DFT results

formula & space group & theory & atomic volume [A^3/atom] \\
\hline
BaSrIr & P21/m & r2SCAN+rVV10 & 39.8 \\
elpasolite Cs$_{2}$NaPuCl$_{6}$ & - & r2SCAN+rVV10 & 31.3 \\
La$_{6}$TcCl$_{10}$ & P1, triclinic & r2SCAN+rVV10 & 29.3 \\
Y$_{2}$ScC$_{2}$ & C2/m, monoclinic & r2SCAN & 19.0 \\
Sr$_{4}$AsS$_{2}$ & Cmcm, orthorhombic & r2SCAN+rVV10 & 30.7 \\
Th$_{2}$CH & P3m1, trigonal & r2SCAN & 19.4 \\
K6OCl3 & R-3c & r2SCAN+rVV10 & 30.6 \\
PuSnBr5 & P-1 & r2SCAN+rVV10 & 32.6 \\